Calculated properties

| compound | space group | system | theory | static dielectric constant ε0 |
|---|---|---|---|---|
| Ca₄Po₃Te | Pm3̄m | +2.4% biaxial strain in the (001) plane | PBEsol | 15 |
| Ga₃Sr₃Ge₂SbO₁₄ | P321 | +3% biaxial strain in the (0001) plane, other dimensions held | PBEsol | 17 |
| CsClF₆ | R3̄ | - | r2SCAN | 9 |
| Lu₄S₂TeSeH₄ | C2/m | - | PBEsol | 17 |